Compound & Space group & Case & Method & Remark & Result \\
\hline
Ru3Co2Al5 & P2/m & +1% uniaxial strain along [100] & GGA-PBE & - & first-shell Al bond distance (max.) 3.050 Å; average lateral strain -0.275 % \\
TiTaO4 & I-4m2 & - & GGA-PBE & - & mean atomic volume 13 Å³ per atom \\
Bi2Sb2P3Cl3 & Cm & - & GGA-PBEsol & - & density of states N(E) averaged over approximately E_F ± 0.2 eV 0.285 states/eV per atom \\
Mg2ZnCl6 & C2/m & +2% biaxial strain in the (100) plane & PBE+D3(BJ) & - & a 6.183 Å; unit-cell edge length b 10.99 Å; unit-cell parameter c 6.327 Å; density 2.690 g/cm^3; average nearest-neighbor distance 2.479 Å; minimum first-shell distance around Mg 2.489 Å \\
Ti4Co7Ge6 & Im-3m & pressurized to 1.5 GPa & GGA-PBE & - & mean atomic volume 13 Å³ per atom \\
ScAlO3 & R3c & - & RPBE & doubtful: it includes the strain energy of another functional's geometry & E_form -3.1 eV/atom \\
3R-MoS2 & R3m & +2.4% uniaxial strain along [11-20] & GFN1-xTB (tight binding) & doubtful: it relaxed to a cell whose proportions differ from the given one's by over 8% & lowest optical phonon frequency at Γ (imaginary shown as negative) 232.0 cm-1 \\
PbWSe4 & P2/m & at the lattice parameters of SnWSe4 & vdW-DF-cx & - & calculated energy gap 0.0 eV \\
C15 ZrV2 & Fd-3m & -1.2% (001) biaxial strain & r2SCAN+rVV10 & - & density of states N(E) averaged over approximately E_F ± 0.2 eV 1.992 states/eV per atom; strain energy 0.028 meV per atom; mean in-plane stress σ_∥ (positive = tensile) 0.046 GPa \\
NbMoSn2S8 & Pmm2 & - & SCAN & - & density of states N(E) averaged over approximately E_F ± 0.4 eV 0.362 states/eV per atom \\
ScAlIn2N4 & P2/m & -1% (001) biaxial strain & GGA-PBE & - & strain energy 3.025 meV per atom; mean in-plane stress σ_∥ (positive = tensile) -4.291 GPa \\
RuNiGe2 & P21/m & - & rSCAN & - & mean atomic volume 14 Å³ per atom \\
TiCrC2 & R-3m & -0.8% (11-20) biaxial strain & r²SCAN & - & density of states N(E) averaged over approximately E_F ± 0.2 eV 0.442 states/eV per atom; average band velocity magnitude at E_F 3.139 10⁵ m/s \\
LiYSeTe & P3m1 & - & HSE & - & calculated energy gap 1.7 eV \\
MoFe3Ge4 & R3 & - & MACE-MPA-0 (machine-learned potential) & - & shear modulus (VRH average) 63.65 GPa; E_VRH 160.2 GPa; elastic constant C11 188.8 GPa; elastic constant C12 65.19 GPa; elastic constant C13 73.36 GPa; elastic constant C33 196.2 GPa \\
Cd2AsI & P-6m2 & - & GGA-PBEsol & - & density of states N(E) averaged over approximately E_F ± 0.2 eV 0.248 states/eV per atom; average band velocity magnitude at E_F 5.181 10⁵ m/s \\
WSTe & P-6m2 & - & r²SCAN & doubtful: the gap is so narrow that the bands may be crossed or inverted & calculated energy gap 0.0 eV \\
Sm2NiAlO6 & P4/mmm & pressurized to 4.5 GPa & GGA-PBE & - & density of states N(E) averaged over approximately E_F ± 0.2 eV 1.326 states/eV per atom; near-E_F spin polarization 93.24 %; max. atomic spin moment m_s 5.096 μB \\
LaNbO4 & P21/c & - & GGA-PBE & - & mean La-site bond distance (CN = 6) 2.433 Å \\
Sr2PtTeO6 & C2/m & - & GGA-PBEsol & - & E_form -1.8 eV/atom \\
LiY2Zn8In & Pmmm & - & PET-MAD-S 1.6 (machine-learned potential) & - & E_form -0.3 eV/atom \\
CaCdF4 & P4/mmm & - & LDA & - & mean atomic volume 13 Å³ per atom \\
Bi2O2S & I4/mmm & on the lattice of Bi2O2Se & r2SCAN+D4 & - & calculated direct band gap 1.871 eV \\
CdNiSeTe & R3m & - & PET-OMat-S (machine-learned potential) & - & bulk modulus K 51 GPa \\
SbVP2Cl2 & P-6m2 & - & LDA & - & density of states N(E) averaged over approximately E_F ± 0.2 eV 0.543 states/eV per atom \\
FePt3Ni2 & Pmmm & +1.5% biaxial strain in (001), no Poisson relaxation & GGA-PBE & - & average nearest-neighbor distance 2.676 Å; minimum first-shell distance around Ni 2.673 Å; first-shell Ni bond distance (max.) 2.758 Å \\
MgZn3O4 & P3m1 & +2.4% biaxial strain in (11-20), no Poisson relaxation & rigid-ion Morse (force field) & without LO-TO splitting & ω_max(Γ) 641 cm-1 \\
SnGeSe2 & - & 2D slab, uniaxially strained in-plane by +3.2%, normal to a shortest lattice vector, remaining dimensions unchanged & CHGNet 0.3.0 (machine-learned potential) & - & lowest optical phonon frequency at Γ (imaginary shown as negative) 27.65 cm-1 \\
Ta2TiC3 & P-3m1 & -1.5% axial strain in the [0001] direction & GGA-PBEsol & - & mean atomic volume 11 Å³ per atom \\
HfTi3N4 & P4/mmm & - & HSE & - & calculated energy gap 0.0 eV \\
In2B3N3P2 & Cm & - & GGA-PBEsol & doubtful: it includes the strain energy of another functional's geometry & E_form -0.3 eV/atom \\
VMoSe3Te & P3m1 & at the lattice parameters of WMoSe3Te & GGA-PBE & - & max. atomic spin moment m_s 0.774 μB \\